First-principles data

Compound; Space group; Method; Remark; Result; experiment
Co2Ni4Zn; C2/m; DFT (r2SCAN); -; "magnetisation 0.89 T; spin polarisation at Fermi level -61 %"; -
Li2CuF5; C2/c; hybrid DFT (HSE06); -; computed band gap 3.7 eV; -
CoSO4; P3121; r2SCAN+U; -; "shear modulus 14.7 GPa; Young's modulus 37.7 GPa; Poisson ratio 0.28; density 3.25 g/cm³; hydrostatic bulk modulus 27.4 GPa; universal anisotropy index 0.52"; CoSO4 (phase not stated): density = 3.7 g/cm³
NaGaH3; P21/c; DFT (r2SCAN); -; "field gradient Vzz (Na) 0.38 ×10²¹ V/m²; field gradient's asymmetry (Na) 0.59; quadrupole coupling size (Na) 0.966 MHz; highest NQR line (Na) 0.510 MHz; field gradient Vzz (Ga) -4.44 ×10²¹ V/m²; field gradient's asymmetry (Ga) 0.86"; -
CsFeOsO6; P312; r2SCAN+U; -; "field gradient Vzz (O) 5.59 ×10²¹ V/m²; field gradient's asymmetry (O) 0.68; quadrupole coupling size (O) 3.46 MHz; highest NQR line (O) 0.966 MHz"; -
CsInHfF6; P312; DFT (r2SCAN); -; volume 23 Å³/atom; -
NbPdAu; I4mm; DFT (r2SCAN); -; "quadrupole coupling size (Pd) 24.9 MHz; highest NQR line (Pd) 7.48 MHz"; -
BaNi2Rh; R3m; DFT (r2SCAN); -; "electrons per atom (filled shells, Ba 5p) 6.0; band centre from the Fermi level (filled shells, Ba 5p) -13.68 eV; electrons per atom (filled shells, Ni 3d) 8.8; band centre from the Fermi level (filled shells, Ni 3d) -1.86 eV; electrons per atom (filled shells, Rh 4d) 8.6; band centre from the Fermi level (filled shells, Rh 4d) -2.67 eV"; -
NiFe(PO4)2; R3; r2SCAN+U shifted to the HSE06 gap; -; "refractive index at 589 nm (across c) 1.33; refractive index at 589 nm (along c) 1.62"; -
SrS4O13; C2/c; DFT (r2SCAN); -; "mean Bader basin volume (Sr) 17.0 Å³; mean Bader basin volume (S) 4.0 Å³; mean Bader basin volume (O) 15.9 Å³"; -
V5RuGa2; P-4m2; DFT (r2SCAN); -; "permittivity at 633 nm (ε1) -0.48; permittivity at 633 nm (ε2) 31"; -
Ta2Ru3Zn; P4/mmm; DFT (r2SCAN); -; "nearest neighbours (Ta–Ru) 2.62 Å; nearest neighbours (Ru–Zn) 2.69 Å"; -
vacancy-ordered double perovskite K2TiCl6; Fm-3m; r2SCAN+rVV10; -; "energy above hull 0.0 meV/atom; cohesive energy 3.78 eV/atom; density 2.48 g/cm³"; density = 2.4 g/cm³ (298 K)
LaAlS3; P21/c; DFT (r2SCAN); -; "field gradient Vzz (La) 8.15 ×10²¹ V/m²; field gradient's asymmetry (La) 0.60; quadrupole coupling size (La) 40.6 MHz; highest NQR line (La) 8.37 MHz; field gradient Vzz (Al) 0.68 ×10²¹ V/m²; field gradient's asymmetry (Al) 0.41"; -
SrCuScSe3; Cmcm; DFT (r2SCAN); -; "mean Bader basin volume (Sr) 19.0 Å³; mean Bader basin volume (Cu) 13.7 Å³; mean Bader basin volume (Sc) 10.8 Å³; mean Bader basin volume (Se) 30.9 Å³"; -
KCd5Cl11; C2/m; r2SCAN+rVV10; -; volume 26 Å³/atom; -
MgGeTeO6; P-31c; r2SCAN shifted to the HSE06 gap; -; "refractive index at 589 nm (across c) 1.89; refractive index at 589 nm (along c) 1.81"; -
Ag5AuZn6; Immm; DFT (r2SCAN); -; energy of formation -0.1 eV/atom; -
RbNaWS4; P21/m; r2SCAN+rVV10; -; "electron density of states mass 1.2 m_e; effective density of conduction states at 300 K 3.2e+19 per cm³; distance to the next conduction band 0.43 eV; hole mass 1.6 m_e; hole density of states mass 3.9 m_e; effective density of valence states at 300 K 2e+20 per cm³"; -
C7H5Cl6OSb; P21/m; r2SCAN+rVV10; -; energy of formation -0.4 eV/atom; -
Cr3Al; Pm-3n; DFT (r2SCAN); With all its spins parallel, the crystal lies 157 meV per spin above this order in r2SCAN, which is far less than in the model. So its spins don't follow the model, and none of these values can be relied on; "Neel temperature 880 K; mean field temperature 2050 K; Curie Weiss temperature -3650 K; magnon bandwidth 539 meV; fastest magnon speed 130 km/s"; -
Au2Be; I4/mmm; DFT (r2SCAN); -; "width of hyperbolic range 0.00 eV; mean interband ε2 from 800 to 2500 nm 28"; -
K2Mg2O3; P21/c; DFT (r2SCAN); -; "electron density of states mass 0.40 m_e; effective density of conduction states at 300 K 6.4e+18 per cm³; distance to the next conduction band 2.67 eV; hole mass 7.5 m_e; hole density of states mass 13 m_e; effective density of valence states at 300 K 1.1e+21 per cm³"; -
LaCu3Rh4O12; Im-3; r2SCAN+U; -; "mean Bader basin volume (La) 15.8 Å³; mean Bader basin volume (Cu) 9.7 Å³; mean Bader basin volume (Rh) 10.8 Å³; mean Bader basin volume (O) 10.1 Å³"; -